Computed values

Crystal & Case & Functional & Remark & Position of the +2/+1 level above the valence-band top of orthorhombic Hf$_{0.5}$Zr$_{0.5}$O$_{2}$ [eV] & (+2/+1) transition level below the conduction band minimum of orthorhombic Hf$_{0.5}$Zr$_{0.5}$O$_{2}$ [eV] & (+2/+1) charge transition level above the a-Al$_{2}$O$_{3}$ VBM [eV] & E$_{CBM}$(a-Al$_{2}$O$_{3}$) − ε(+2/+1) [eV] \\
\hline
O-vacancy defect near the Hf$_{0.5}$Zr$_{0.5}$O$_{2}$(100) (orthorhombic)/Al$_{2}$O$_{3}$ (amorphous) interface & 3.4 Å into the amorphous Al2O3 from interface 1, at a site bonded to 3 Al & HSE06 & one site in one model; a metastable level; the defect moves or rebonds away from this site; a lower structure may be missing; this method missed its lab check & 5.39 & 0.17 & 4.94 & 0.50 \\